Simulation summary

Mo₂NbGe₂ (No. 127) by SevenNet-l3i5 (machine-learned potential) (remark: without LO-TO splitting) → ω_max(Γ) 240 1/cm
Sc4PtCdAlGa (R3m) by MACE-MPA-0 (machine-learned potential) (remark: without LO-TO splitting) → ω_max(Γ) 253 1/cm
MgSc₂Rh (No. 123) by HSE12s (remark: without LO-TO splitting) → ω_max(Γ) 254 1/cm
La6LuSe8 (Fm-3m) by DFT (r2SCAN) (remark: without LO-TO splitting) → ω_max(Γ) 184 1/cm
CuNb₂O₆ (No. 12) by PET-OMat-S (machine-learned potential) (remark: not the ground state; without LO-TO splitting) → ω_max(Γ) 833 1/cm
Cs₃RhClF₅ (No. 8) by DFT (PBEsol) (remark: without LO-TO splitting) → ω_max(Γ) 495 1/cm
CaOsF6 (R-3m) by DFT (PBEsol) (remark: without LO-TO splitting) → ω_max(Γ) 645 1/cm
Nb₂Ru (No. 164) by DFT (PBEsol) (remark: without LO-TO splitting) → ω_max(Γ) 249 1/cm
γ-ZrH by DFT (LDA) (remark: without LO-TO splitting) → ω_max(Γ) 1374 1/cm
CoIrSi₄ (No. 123) by DFT (r2SCAN) (remark: without LO-TO splitting) → ω_max(Γ) 422 1/cm
SrAuSn2 (Cmcm) by SevenNet-0 (machine-learned potential) (remark: without LO-TO splitting) → ω_max(Γ) 161 1/cm
Cd₄HgSTe₄ (No. 8) by Stillinger-Weber (force field) (remark: without LO-TO splitting) → ω_max(Γ) 341 1/cm
BaCu2S2 (I4/mmm) by PET-MAD-S 1.6 (machine-learned potential) (remark: without LO-TO splitting) → ω_max(Γ) 297 1/cm
HfTaCr₂C₄ (No. 166) by PET-OMat-S (machine-learned potential) (remark: without LO-TO splitting) → ω_max(Γ) 659 1/cm
ordered In₀.₆₂₅Ga₀.₃₇₅As (No. 6) by SevenNet-l3i5 (machine-learned potential) (remark: without LO-TO splitting) → ω_max(Γ) 224 1/cm
Sr2CaI6 (C2/m) by PET-OMat-S+D3(BJ) (machine-learned potential) (remark: without LO-TO splitting) → ω_max(Γ) 183 1/cm
MgCdSi₂As₄ (No. 82) by PBEsol+D3 (remark: without LO-TO splitting) → ω_max(Γ) 402 1/cm
NbMoAlC (No. 164) by DFT (PBEsol) (remark: without LO-TO splitting) → ω_max(Γ) 662 1/cm
CaAu2SiS4 (I222) by PET-MAD-S 1.6 (machine-learned potential) (remark: without LO-TO splitting) → ω_max(Γ) 497 1/cm
La₂YIn₃S₆ (No. 12) by SevenNet-0 (machine-learned potential) (remark: without LO-TO splitting) → ω_max(Γ) 237 1/cm
CrAl₁₂ (No. 204) by DFT (PBEsol) (remark: without LO-TO splitting) → ω_max(Γ) 368 1/cm
In₃Al₂N₃As₂ (No. 8) by PET-OMat-S (machine-learned potential) (remark: without LO-TO splitting) → ω_max(Γ) 670 1/cm
RhCo₆Pt (No. 187) by MACE-MPA-0 (machine-learned potential) (remark: without LO-TO splitting) → ω_max(Γ) 239 1/cm
C₁₀Br₈N₂ (No. 14), external pressure of 2 GPa by r2SCAN+D3(BJ) (remark: without LO-TO splitting) → ω_max(Γ) 2151 1/cm